Calculations on Sn-doped InGaZnO4 (R3m, 6.25% of In sites, 7.7×10²⁰ cm⁻³) (crystal with Ga and Zn in separate layers, periodic array of neutral dopants, at the undoped r2SCAN lattice, site symmetry 3m) with DFT-r2SCAN (remark: not checked against measurements) yield a mean Sn nearest-neighbour bond length of 2.102 Å, a d_min(Sn–NN) of 2.098 Å, a max. Sn NN distance of 2.105 Å, a Sn off-center displacement of 0.01 Å and a mean nearest-neighbour distance at the substitution site in the pristine host of 2.188 Å. Calculations on Sn-doped 4H-SiC (P6₃mc, 1.3×10²¹ cm⁻³, 2.78% of Si sites substituted) (periodic array of neutral dopants, site beside 4 C (hexagonal), at the undoped r2SCAN lattice, site symmetry 3m) with DFT-r2SCAN (remark: not checked against measurements; another form is close in energy, and other methods may prefer it) yield a mean Sn nearest-neighbour bond length of 2.079 Å, a d_min(Sn–NN) of 2.076 Å, a max. Sn NN distance of 2.090 Å, a Sn off-center displacement of 0.01 Å, a mean nearest-neighbour distance at the substitution site in the pristine host of 1.888 Å and an average relative lattice constant change expected on relaxing the supercell of 0.445 %. With DFT-r2SCAN, we obtain for tin-doped R3m InGaZnO4 with a dopant concentration of 3.1×10²¹ cm⁻³ (25% of the gallium sites) (crystal with Ga and Zn in separate layers, periodic array of neutral dopants, at the undoped r2SCAN lattice, site symmetry 3m) (remark: not checked against measurements) a mean Sn nearest-neighbour bond length of 2.017 Å, a d_min(Sn–NN) of 1.998 Å, a max. Sn NN distance of 2.055 Å, a Sn off-center displacement of 0.03 Å and a mean nearest-neighbour distance at the substitution site in the pristine host of 1.932 Å. Calculations on heavily doped Ge (Fd-3m) with Sn substituting for 0.463% of the host atoms (2.0×10²⁰ cm⁻³) (periodic dopant array, charge state q = 0, cell fixed to the undoped r2SCAN lattice, local symmetry -43m) with DFT-r2SCAN (remark: not checked against measurements) yield a mean Sn nearest-neighbour bond length of 2.590 Å, a Sn off-center displacement of 0.00 Å and a mean nearest-neighbour distance at the substitution site in the pristine host of 2.458 Å. Calculations on heavily doped Ge (Fd-3m) with Sn substituting for 0.781% of the host atoms (3.4×10²⁰ cm⁻³) (periodic dopant array, charge state q = 0, cell fixed to the undoped r2SCAN lattice, local symmetry -43m) with DFT-r2SCAN (remark: not checked against measurements) yield a mean Sn nearest-neighbour bond length of 2.583 Å, a Sn off-center displacement of 0.00 Å and a mean nearest-neighbour distance at the substitution site in the pristine host of 2.458 Å. With DFT-r2SCAN, we obtain for tin-doped Si3Ge (P-4m2) containing 2.5×10²⁰ cm⁻³ of substitutional Sn_Ge (2.08% of that sublattice) (ordered alloy phase, neutral dopant superlattice, r2SCAN cell parameters of the undoped host, -42m symmetry at the dopant) (remark: not checked against measurements) a mean Sn nearest-neighbour bond length of 2.532 Å, a Sn off-center displacement of 0.00 Å and a mean nearest-neighbour distance at the substitution site in the pristine host of 2.396 Å. With DFT-r2SCAN, we obtain for tin-doped R3m InGaZnO4 with a dopant concentration of 3.1×10²¹ cm⁻³ (25% of the indium sites) (crystal with Ga and Zn in separate layers, periodic array of neutral dopants, at the undoped r2SCAN lattice, site symmetry 3m) (remark: not checked against measurements) a mean Sn nearest-neighbour bond length of 2.116 Å, a d_min(Sn–NN) of 2.114 Å, a max. Sn NN distance of 2.119 Å, a Sn off-center displacement of 0.01 Å and a mean nearest-neighbour distance at the substitution site in the pristine host of 2.188 Å. Calculations on tin-doped Si3Ge (P-4m2) containing 7.5×10²⁰ cm⁻³ of substitutional Sn_Ge (6.25% of that sublattice) (ordered alloy phase, neutral dopant superlattice, r2SCAN cell parameters of the undoped host, -42m symmetry at the dopant) with DFT-r2SCAN (remark: not checked against measurements) yield a mean Sn nearest-neighbour bond length of 2.531 Å, a Sn off-center displacement of 0.00 Å and a mean nearest-neighbour distance at the substitution site in the pristine host of 2.396 Å.